compound & case & functional & remark & result \\
\hline
(C_O + H) near the a-SiO$_2$/a-InGaZnO$_4$ interface (model 2) & at a depth of 1.9 Å in amorphous InGaZnO$_4$ from interface 1 & HISS & one site in one model; a metastable level in HSE06; includes a wider rearrangement of the stack; an unsure charge correction; its depth differs with its charge; the same calculation in HSE06 missed its lab check & (+4/+3) charge transition level above the VBM of amorphous InGaZnO$_4$ 2.39 eV \\
a Ga vacancy near the interface of amorphous Al2O3 on amorphous InGaZnO4 & 2.2 Å into the amorphous InGaZnO4 from interface 1 & HSE06 & one site in one model; a metastable level; the glass itself may hold the carrier; an unsure charge correction; this method missed its lab check & (-1/-2) charge transition level above the VBM of amorphous InGaZnO$_4$ 2.29 eV \\
a Ga vacancy near the interface of amorphous HfO2 on amorphous InGaZnO4 & 1.0 Å into the amorphous InGaZnO4 from interface 1 & TASK & one site in one model; the glass itself may hold the carrier; includes a wider rearrangement of the stack; an unsure charge correction; a broken-symmetry spin state; the same calculation in HSE06 missed its lab check & (+4/0) charge transition level above the VBM of amorphous InGaZnO$_4$ 0.28 eV \\